Calculated properties

| compound | space group | theory | shear modulus μ [GPa] | Young modulus [GPa] | observed |
|---|---|---|---|---|---|
| W2BaTeO9 | P2_1, No. 4 | DFT (r2SCAN) | 35 | 90 | - |
| CuRh4Sc3 | P4/mmm, No. 123 | DFT (r2SCAN) | 60 | 161 | - |
| GaZnAgTe3 | C222_1, No. 20 | DFT (r2SCAN) | 20 | 53 | - |
| Ca5Rh2 | C2/c | DFT (r2SCAN) | 18 | 47 | - |
| Ga3Co6Fe | P2_1/m, No. 11 | DFT (r2SCAN) | 93 | 241 | - |
| La3Al | Pm-3m | DFT (r2SCAN) | 19 | 50 | - |
| stannic sulfide (SnS2) | I-42d, No. 122 | r2SCAN+rVV10 | 11 | 28 | - |
| VNb7Si8O32 | Cm, No. 8 | DFT (r2SCAN) | 96 | 250 | - |
| Ga8ZnNi6 | Pm-3m, No. 221 | DFT (r2SCAN) | 53 | 142 | - |
| SnHgRb2Te4 | I-42m, No. 121 | r2SCAN+rVV10 | 12 | 30 | - |
| bismuth copper selenium oxide (BiCuOSe) | P4/nmm, No. 129 | DFT (r2SCAN) | 33 | 88 | Young's modulus 76.5 GPa (298 K) |
| Al3Si | Pm-3m, No. 221 | DFT (r2SCAN) | 21 | 59 | - |
| Ga3Pd4Ca2 | Cmce, No. 64 | DFT (r2SCAN) | 34 | 91 | - |
| ordered Sr0.5Ca0.5Al2 | F-43m, No. 216 | DFT (r2SCAN) | 41 | 99 | - |
| Sn4Cu4Ca3 | Immm, No. 71 | DFT (r2SCAN) | 35 | 89 | - |
| In3ZnCa4 | P4/mmm, No. 123 | DFT (r2SCAN) | 24 | 60 | - |
| PdMnTe4 | C2/m, No. 12 | DFT (r2SCAN) | 16 | 42 | - |
| Sn2Ge2O7 | C2, No. 5 | DFT (r2SCAN) | 55 | 138 | - |
| Ru4Bi3YO14 | R-3m, No. 166 | DFT (r2SCAN) | 90 | 233 | - |
| Sc8Ti9RhB36 | R-3m | DFT (PBEsol) | 232 | 523 | - |
| TaLiSiO5 | P2_1/c, No. 14 | DFT (r2SCAN) | 66 | 171 | - |
| Ca2CoMoO6 | P21/c | r2SCAN+U | 72 | 186 | - |
| Fe13Ge3 | Pm-3m, No. 221 | DFT (r2SCAN) | 33 | 91 | - |
| Ag2Te2Se | R-3m, No. 166 | r2SCAN+rVV10 | 7 | 20 | - |